DFT results

We ran RPBE on a normal As–As bond in the vicinity of the GaAs(001)/Al2O3 interface (GaAs with As termination) (1.0 Å into the GaAs from interface 1, the upper As-terminated (001) face of GaAs against Al2O3, total charge 0, reaction: As-As + NH3 → As-NH2 + H-As) (remark: one path at one site in one model; not checked against measurements) and found that its energy of the initial state relative to the neutral site alone and NH3 in the gas is 0.26 eV and its energy of the transition state relative to the neutral site alone and NH3 in the gas is 1.99 eV.